With DFT-PBEsol, we obtain for RbTlSn2Cl6 (R3) a θ_D from the mean sound velocity of 89.04 K. Calculations on In₂CoNiSb₂ (R3m) (-1% biaxial strain in the (10-10) plane) with PBEsol+DMFT yield a computed E_gap of 0.00 eV. With DFT-PBEsol, we obtain for Sn₆SiGe₅ (Cm) (remark: doubtful: it relaxed to a cell whose proportions differ from the given one's by over 8%) a v_L (polycrystal) of 4.192 km s⁻¹, an aggregate shear-wave velocity V_S of 2.396 km s⁻¹ and a θ_D from the mean sound velocity of 260.4 K. With r2SCAN+rVV10, we obtain for SrH2S2 (P-3m1) a mean atomic volume of 21.6 Å³ per atom. Calculations on Rb₂AuF (R3̄m) with RPA@r2SCAN yield a formation energy of -1.52 eV atom⁻¹. With SevenNet-l3i5 (machine-learned potential), we obtain for strontium orthogermanate (P2₁/m) a formation energy of -2.46 eV atom⁻¹. With SevenNet-l3i5 (machine-learned potential), we obtain for HfCuNiAl (F-43m) a v_L (polycrystal) of 3.858 km s⁻¹, an aggregate shear-wave velocity V_S of 1.341 km s⁻¹ and a θ_D from the mean sound velocity of 186.6 K. Calculations on InAl3Sb4 (P-43m) with DD-PBE0 yield a computed E_gap of 1.17 eV.